Simulation summary

[r²SCAN+rVV10] parallel bilayer of BN in Ab Ab stacking, in-plane lattice strained +4% along both axes, site letters run upward, cations lowercase and anions uppercase (remark: not checked against measurements): energy relative to Ab Bc stacking = 32.62 meV per unit cell, interlayer spacing between the facing atomic planes = 3.622 Å